DFT results

| Formula | Space group | Case | Theory | Remark | Result |
|---|---|---|---|---|---|
| reaction SiH3N(CH3)2* → N(CH3)2* + SiH3* on Ru/Si-terminated CsCl-type RuSi(110) precovered with 6.2 CO per nm² | - | simulation cell of 0.97 nm² in the surface plane | r2SCAN+rVV10//rev-vdW-DF2 | the same calculation in rev-vdW-DF2 missed its lab check on clean surfaces' barriers; the surface itself rearranges; an adsorbed state may be short-lived; no saddle was found on the path | maximum energy along the proposed reaction path, relative to the adsorbed reactant 0.61 eV |
| reaction in which H2O2 in water oxidizes the gallium–phosphorus bond of the GaP model cluster Ga(OH)2(H2O)-PH2 | - | 1 further explicit water, etchant at 1 mol/L, multistep oxidation | r2SCAN-D4/SMD//B3LYP-D4 | this method missed its lab check; the change with temperature is unreliable; B3LYP-D4 and ωB97M-V disagree, so the saddle may be misplaced; the metal has fewer neighbors than in many solids, so may react far more easily than its film; the metal may hold too few waters; ωB97M-V's barriers on metals are below measured ones | log10 of the per-bond transition state theory rate in s⁻¹ at 80 °C in 1 M etchant 3.8 |
| HfSSe/SnS2 van der Waals bilayer sliding from AbC AcB to AbC BaC stacking, upper HfSSe layer with S facing SnS2, Se facing vacuum and Hf in between | - | stacking written from the bottom layer up, anion sites capitalized, lattice mismatch fully accommodated by strain | r2SCAN+rVV10 | not checked against measurements | interlayer binding energy per area in AbC BaC stacking 16.29 meV Å⁻²; sliding barrier per cell (AbC BaC start) 19.92 meV per unit cell; energy barrier per unit area for interlayer sliding away from AbC BaC stacking 1.707 meV Å⁻²; sliding barrier per cell (AbC AcB start) 8.82 meV per unit cell; peak interlayer shear stress (AbC BaC start) 370 MPa |
| NbB2 | P6/mmm | Rh migration by the interstitial mechanism | RPBE on r2SCAN geometries | not checked against measurements | migration barrier within the (001) plane 3.42 eV; Em (3D), upper bound 3.60 eV; dissolution energy of Rh at the rate-limiting saddle point (reference: bulk rhodium) 9.21 eV; relative energy of the true interstitial configuration, referenced to the most stable configuration with the atom on a host site 3.32 eV; diffusion barrier between interstitial sites, excluding paths that rest on a host atom's site 0.16 eV |